We ran r²SCAN+rVV10 on the (010) surface of CsSCN in Pnma (ending in CsSCN over CsSCN, from the bulk band edges) and found that its ionization energy is 5.53 eV. When a (11-3)-oriented surface of Y2CoCrO6 in #14 (outermost layer 3 O, subsurface O) is calculated with r²SCAN+U, the moment within spheres of topmost atoms (Cr) is 2.29 μB. When a (110)-oriented surface of CaMgGe2O6 in #15 (outermost layer O, subsurface Mg) is calculated with r2SCAN, the filled surface states above valence top is 0.31 eV and the tensile surface stress averaged over directions is 0.8 N/m. We ran r2SCAN on a nearest-neighbor Y(Zr)–F(O) pair in ZrSiO4 in #141 (remark: the host may rearrange around F_O–Y_Zr(-2)) and found that its metastable transition level above valence band (-1/-2) is 4.61 eV. We ran HSE06 on La on Hf's site next to Y on Zr's site in HfZrO4 in Pc (an ordered alloy) (remark: the host may rearrange around La_Hf–Y_Zr(+2); shallow levels aren't counted) and found that its highest stable charge is 2 e. When a random alloy of Cu2CdGeTe3Se in #121 is calculated with HSE06, the computed band gap with spin-orbit coupling is 0.55 eV, the computed gap bowing is 0.25 eV and the bowing with spin-orbit coupling is 0.45 eV. We ran HSE06 on a (100)-oriented surface of Ni2TiO4 in #227 (outermost layer half a plane of Ni2O4, subsurface Ti, from the bulk band edges) and found that its electron affinity is 3.74 eV. When a (11-20)-oriented surface of Nb9PdAs7 in #174 (outermost layer Nb, subsurface 3 As, Nb, 2 Nb and Nb2As3 and, on the other side, outermost layer 2 Nb, subsurface As) is calculated with r2SCAN, the mean surface energy is 1.79 J/m² and the mean tensile surface stress averaged over directions is 0.5 N/m. When v(O) in ZrCuSiAs-type LaZnAsO in #129 is calculated with r²SCAN with HSE06 band edges (remark: further charges may be stable), the transition level above valence band (+2/+1) is 0.53 eV and the transition level below conduction band (+2/+1) is 0.78 eV. When v(O)× in TeO2 in #43 (μ_O at the O-rich limit) is calculated with r2SCAN, the formation energy is 2.69 eV. When Mg(i) in Mg3Te2Se in #9 (under the most favorable growth conditions for the defect) is calculated with r²SCAN+rVV10 with HSE06 band edges (remark: further charges may be stable), the formation energy with Fermi level in mid gap is 0.62 eV. When Ge(As) in Cd2SiAs4 in #62 (4c site (0.11, 0.25, 0.43), most favorable growth conditions for this defect) is calculated with r²SCAN with HSE06 band edges, the formation energy with Fermi level at valence band top (charge 0) is 0.81 eV and the formation energy with Fermi level at valence band top (charge -1) is 0.83 eV. We ran r²SCAN+U on a random alloy of CaVxMo1−xO3 (x = 0.25) in #62 and found that its mean sizes of spin moments in atomic spheres (Mo) is 0.90 μB and its mean sizes of spin moments in atomic spheres (V) is 1.08 μB. When a (100)-oriented surface of Cu2HfTe3 in #12 (outermost layer Cu, subsurface Te, from the bulk band edges) is calculated with HSE06, the ionization energy is 4.79 eV. When a dilute Pd solute in CaMnBi2 in P4/nmm is calculated with r²SCAN+rVV10 (remark: it replaces Mn; with a chemical potential of -0.15 eV for the replaced atom), the heat of solution from its element is -0.26 eV. We ran r²SCAN+rVV10 on a self-trapped hole in Mg2ZnTe3 in Cc (remark: no self-trapped carrier was found) and found that its trapping energy is 0.00 eV. We ran r2SCAN on a (10-10)-oriented surface of low-temperature phase MnBi (outermost layer Bi, subsurface 2 Mn) and found that its work function is 4.36 eV. We ran r2SCAN on the (001) surface of AgCuIn2S4 in I-42m (ending in half a plane of AgCu over 2 S) and found that its mean surface energy is 0.46 J/m² and its mean tensile surface stress averaged over directions is -0.2 N/m. We ran HSE06 on a (100)-oriented surface of Sr2GaNbO6 in #87 (outermost layer 2 O, subsurface Sr2GaNbO2, from the bulk band edges) and found that its electron affinity is 2.58 eV. We ran r²SCAN+rVV10 on a (101)-oriented surface of orthorhombic GeS in #62 (outermost layer half a plane of Ge, subsurface Ge and S) and found that its outer atoms move out from slab middle (Ge) is -0.68 Å. We ran r2SCAN on a (20-1)-oriented surface of ScAgAu3 in #8 (outermost layer Au, subsurface Au and Sc and, on the other side, outermost layer Au, subsurface Ag) and found that its mean surface energy is 1.30 J/m² and its mean tensile surface stress averaged over directions is 1.2 N/m. When a (10-10)-oriented surface of NdAgPb in #186 (outermost layer half a plane of Nd, subsurface AgPb) is calculated with r2SCAN, the work function is 2.37 eV. We ran r²SCAN+rVV10 with HSE06 band edges on v(Sb) in InSbSe in #8 (lattice site 2a (0.68 0 0.56), growth environment most favourable for its incorporation) and found that its formation energy with Fermi level at valence band top (charge +1) is 1.36 eV, its formation energy with Fermi level at valence band top (charge 0) is 1.48 eV and its formation energy with Fermi level at valence band top (charge -1) is 2.43 eV. We ran r²SCAN with HSE06 band edges on C on O's site in 2H-AgCoO2 in P63/mmc and found that its unpaired electrons (charge 0) is 2, its unpaired electrons (charge -1) is 1 and its unpaired electrons (charge -2) is 0.00.